Simulation summary

In-Ga-Zn oxide (amorphous, 1:3:6 metal atomic ratio), O atom (bonded to 1 In, 1 Ga and 1 Zn; 3.24 Å from the defect) at interstitial H (charge -1; as a hydroxyl; nearest metals Zn at 2.6 Å, Zn at 2.7 Å, Zn at 2.9 Å, Ga at 3.0 Å and In at 3.2 Å) by HSE06 on r2SCAN geometries (remark: such values missed their lab check; a learned potential made the glass; it may ionize in a larger cell; metals trap two of the electrons, and in HSE06 such forms are almost never as stable as charge +1) → ¹⁷O QCC (C_Q) 5.41 MHz
In-Ga-Zn oxide (amorphous, 1:2:1 metal atomic ratio), O atom (neighbours Ga at 1.82 Å (which has 4 O), Zn at 1.95 Å (3 O), Ga at 2.07 Å (6 O); 2.59 Å from the defect) at interstitial H (charge -1; as H on metal; nearest metals Ga at 1.6 Å, Zn at 2.2 Å, Zn at 2.6 Å, Ga at 3.1 Å and Ga at 3.2 Å) by DFT (r2SCAN) (remark: such values missed their lab check; a learned potential made the glass; usually not the lowest form at this charge; includes a lasting rearrangement of the glass) → ¹⁷O QCC (C_Q) 5.44 MHz, electric field gradient asymmetry parameter 0.67
amorphous In-Ga mixed oxide with a molar In-to-Ga ratio of 2:1, O atom (of a hydroxyl; neighbours In at 2.15 Å (which has 5 O), In at 2.20 Å (6 O), In at 2.25 Å (6 O); H at 0.986 Å; 0.99 Å from the defect) at interstitial H (charge +1; as a hydroxyl; nearest metals In at 2.5 Å, In at 2.7 Å, Ga at 2.7 Å, In at 2.7 Å and In at 2.9 Å) by HSE06 on r2SCAN geometries (remark: such values missed their lab check; a learned potential made the glass) → ¹⁷O QCC (C_Q) -5.08 MHz, electric field gradient asymmetry parameter 0.33
In-Ga-Zn oxide (amorphous, 3:1:2 metal atomic ratio), O atom (bonded to 2 In and 2 Zn; 3.15 Å from the defect) at an O vacancy holding two H (charge 0; as two H on metals; the missing O was bonded to 1 In and 2 Zn; nearest metals Zn at 2.0 Å, In at 2.0 Å, Zn at 2.3 Å, In at 3.2 Å and Ga at 3.5 Å) by HSE06 on r2SCAN geometries (remark: such values missed their lab check; a learned potential made the glass) → ¹⁷O QCC (C_Q) 2.71 MHz
amorphous In-Ga mixed oxide with a molar In-to-Ga ratio of 1:5, O atom (bonded to 3 In and 1 Ga at 1.88 to 2.44 Å), defect-free quenched configuration #7 by DFT (r2SCAN) (remark: such values missed their lab check; a learned potential made the glass) → ¹⁷O QCC (C_Q) 3.16 MHz, electric field gradient asymmetry parameter 0.59
In-Ga-Zn oxide (amorphous, 2:3:1 metal atomic ratio), O atom (bonded to 4 Ga at 1.87 to 2.14 Å), defect-free quenched configuration #3 by HSE06 on r2SCAN geometries (remark: such values missed their lab check; a learned potential made the glass) → ¹⁷O QCC (C_Q) 2.69 MHz
amorphous In-Zn mixed oxide with a molar In-to-Zn ratio of 2:1, O atom (bonded to 4 In; 3.56 Å from the defect) at an O vacancy (charge +2; the missing O was bonded to 3 In; nearest metals In at 2.0 Å, In at 2.0 Å, In at 2.2 Å, In at 3.4 Å and In at 3.4 Å) by LAK on r2SCAN geometries (remark: such values missed their lab check; a learned potential made the glass; the sign means little, as η is near 1) → ¹⁷O QCC (C_Q) 1.40 MHz
In-Ga-Zn oxide (amorphous, 1:1:2 metal atomic ratio), O atom (bonded to 2 Ga and 1 Zn; 1.69 Å from the defect) at an O vacancy (charge 0; the missing O was bonded to 2 Ga and 1 Zn; nearest metals Zn at 1.5 Å, Ga at 1.8 Å, Ga at 2.1 Å, Zn at 3.1 Å and Zn at 3.3 Å) by HSE06 on r2SCAN geometries (remark: such values missed their lab check; a learned potential made the glass; includes a lasting rearrangement of the glass) → ¹⁷O QCC (C_Q) 5.04 MHz
In-Ga-Zn oxide (amorphous, 1:3:2 metal atomic ratio), O atom (bonded to 3 Ga; 3.52 Å from the defect) at interstitial H (charge +1; as a hydroxyl; nearest metals Ga at 2.3 Å, Ga at 2.4 Å, Zn at 2.5 Å, Zn at 2.9 Å and Ga at 3.1 Å) by HSE06 on r2SCAN geometries (remark: such values missed their lab check; a learned potential made the glass; includes a lasting rearrangement of the glass; the sign means little, as η is near 1) → ¹⁷O QCC (C_Q) 4.38 MHz
amorphous Ga-Zn mixed oxide with a molar Ga-to-Zn ratio of 5:1, O atom (bonded to 2 Ga and 1 Zn; 3.50 Å from the defect) at an O vacancy holding two H (charge +2; as one H on metal and a hydroxyl; the missing O was bonded to 3 Ga; nearest metals Ga at 1.6 Å, Ga at 2.6 Å, Ga at 3.0 Å, Ga at 3.3 Å and Ga at 3.3 Å) by HSE06 on r2SCAN geometries (remark: such values missed their lab check; a learned potential made the glass) → ¹⁷O QCC (C_Q) 4.16 MHz
amorphous In-Zn mixed oxide with a molar In-to-Zn ratio of 1:2, O atom (bonded to 1 In and 3 Zn; 2.73 Å from the defect) at interstitial H (charge -1; as H on metal; nearest metals Zn at 1.9 Å, In at 1.9 Å, Zn at 1.9 Å, Zn at 3.2 Å and Zn at 3.2 Å) by DFT (r2SCAN) (remark: such values missed their lab check; a learned potential made the glass; usually not the lowest form at this charge; includes a lasting rearrangement of the glass) → ¹⁷O QCC (C_Q) 3.90 MHz, electric field gradient asymmetry parameter 0.46
amorphous In-Ga mixed oxide with a molar In-to-Ga ratio of 3:1, O atom (bonded to 3 In; 3.26 Å from the defect) at interstitial H (charge -1; as a hydroxyl; nearest metals In at 2.5 Å, In at 2.6 Å, In at 2.8 Å, In at 3.0 Å and In at 3.3 Å) by HSE06 on r2SCAN geometries (remark: such values missed their lab check; a learned potential made the glass; it may ionize in a larger cell; metals trap two of the electrons, and in HSE06 such forms are almost never as stable as charge +1) → ¹⁷O QCC (C_Q) 3.77 MHz
amorphous Ga-Zn mixed oxide with a molar Ga-to-Zn ratio of 2:1, O atom (bonded to 2 Ga and 1 Zn; 3.49 Å from the defect) at an O vacancy (charge +2; the missing O was bonded to 3 Ga; nearest metals Ga at 2.7 Å, Ga at 2.7 Å, Ga at 3.3 Å, Zn at 3.3 Å and Ga at 3.3 Å) by LAK on r2SCAN geometries (remark: such values missed their lab check; a learned potential made the glass; the sign means little, as η is near 1) → ¹⁷O QCC (C_Q) -4.62 MHz
amorphous Ga-Zn mixed oxide with a molar Ga-to-Zn ratio of 1:1, O atom (bonded to 3 Ga and 1 Zn; to 2 Ga and 2 Zn without the defect; 2.28 Å from the defect) at an O vacancy (charge +2; the missing O was bonded to 2 Ga and 1 Zn; nearest metals Ga at 2.0 Å, Ga at 2.1 Å, Zn at 2.1 Å, Ga at 2.2 Å and Ga at 3.2 Å) by DFT (r2SCAN) (remark: such values missed their lab check; a learned potential made the glass; includes a lasting rearrangement of the glass; the sign means little, as η is near 1) → ¹⁷O QCC (C_Q) -3.30 MHz, electric field gradient asymmetry parameter 0.99
amorphous In-Ga-Zn oxide (In:Ga:Zn = 5:1:6), O atom (bonded to 2 In and 2 Zn; 3.86 Å from the defect) at interstitial H (charge +1; as a hydroxyl; nearest metals Zn at 2.4 Å, Ga at 2.5 Å, In at 2.7 Å, In at 2.7 Å and In at 3.0 Å) by LAK on r2SCAN geometries (remark: such values missed their lab check; a learned potential made the glass; includes a lasting rearrangement of the glass) → ¹⁷O QCC (C_Q) 2.21 MHz
In-Ga-Zn oxide (amorphous, 3:2:1 metal atomic ratio), O atom (bonded to 2 In and 1 Ga; 3.12 Å from the defect) at an O vacancy (charge 0; the missing O was bonded to 3 In and 1 Ga; nearest metals In at 1.9 Å, In at 2.1 Å, In at 2.4 Å, Ga at 2.4 Å and Ga at 3.7 Å) by DFT (r2SCAN) (remark: such values missed their lab check; a learned potential made the glass; it may ionize in a larger cell) → ¹⁷O QCC (C_Q) 5.18 MHz, electric field gradient asymmetry parameter 0.21
amorphous Ga₂O₃, O atom (bonded to 3 Ga at 1.86 to 1.89 Å), defect-free quenched configuration #5 by DFT (r2SCAN) (remark: such values missed their lab check; a learned potential made the glass) → ¹⁷O QCC (C_Q) 5.65 MHz, electric field gradient asymmetry parameter 0.42
amorphous In-Zn mixed oxide with a molar In-to-Zn ratio of 1:5, O atom (bonded to 2 In and 2 Zn; 3.66 Å from the defect) at an O vacancy (charge +2; the missing O was bonded to 1 In and 3 Zn; nearest metals Zn at 2.2 Å, In at 2.3 Å, Zn at 2.3 Å, Zn at 2.5 Å and Zn at 3.3 Å) by HSE06 on r2SCAN geometries (remark: such values missed their lab check; a learned potential made the glass) → ¹⁷O QCC (C_Q) 3.07 MHz
In-Ga-Zn oxide (amorphous, 5:1:3 metal atomic ratio), O atom (bonded to 2 In and 2 Zn; 3.28 Å from the defect) at an O vacancy (charge +2; the missing O was bonded to 1 In, 1 Ga and 1 Zn; nearest metals Ga at 1.8 Å, Zn at 2.1 Å, In at 2.4 Å, Zn at 3.3 Å and In at 3.4 Å) by DFT (r2SCAN) (remark: such values missed their lab check; a learned potential made the glass) → ¹⁷O QCC (C_Q) 3.35 MHz, electric field gradient asymmetry parameter 0.29
amorphous In-Ga oxide (In:Ga = 1:1), O atom (bonded to 1 In and 2 Ga; 2.94 Å from the defect) at an O vacancy holding one H (charge +1; as H on metal; the missing O was bonded to 1 In and 2 Ga; nearest metals Ga at 1.6 Å, In at 2.1 Å, Ga at 2.1 Å, In at 3.5 Å and Ga at 3.7 Å) by HSE06 on r2SCAN geometries (remark: such values missed their lab check; a learned potential made the glass) → ¹⁷O QCC (C_Q) 4.53 MHz
In-Ga-Zn oxide (amorphous, 1:4:1 metal atomic ratio), O atom (bonded to 2 Ga and 1 Zn at 1.79 to 1.96 Å), defect-free quenched configuration #7 by HSE06 on r2SCAN geometries (remark: such values missed their lab check; a learned potential made the glass) → ¹⁷O QCC (C_Q) 5.37 MHz
In-Ga-Zn oxide (amorphous, 2:1:3 metal atomic ratio), O atom (bonded to 1 In and 2 Ga; 3.00 Å from the defect) at an O vacancy holding two H (charge 0; as two H on metals; the missing O was bonded to 1 Ga and 3 Zn; nearest metals Zn at 1.9 Å, Zn at 2.0 Å, Zn at 2.5 Å, Ga at 3.2 Å and Zn at 3.3 Å) by LAK on r2SCAN geometries (remark: such values missed their lab check; a learned potential made the glass) → ¹⁷O QCC (C_Q) 4.86 MHz
amorphous In-Zn mixed oxide with a molar In-to-Zn ratio of 1:3, O atom (bonded to 1 In and 3 Zn; 3.79 Å from the defect) at an O vacancy (charge 0; the missing O was bonded to 4 Zn; nearest metals Zn at 1.6 Å, Zn at 1.8 Å, Zn at 1.9 Å, Zn at 2.1 Å and Zn at 3.5 Å) by LAK on r2SCAN geometries (remark: such values missed their lab check; a learned potential made the glass; the sign means little, as η is near 1) → ¹⁷O QCC (C_Q) -2.49 MHz
low-density non-crystalline InGaZnO₄ (mass density 5.24 g/cm³), O atom (bonded to 1 Ga and 2 Zn; 3.14 Å from the defect) at an O vacancy (charge +2; the missing O was bonded to 1 In, 1 Ga and 1 Zn; nearest metals Ga at 2.4 Å, In at 2.5 Å, Zn at 2.6 Å, Ga at 2.8 Å and Zn at 3.3 Å) by LAK on r2SCAN geometries (remark: such values missed their lab check; a learned potential made the glass) → ¹⁷O QCC (C_Q) 4.65 MHz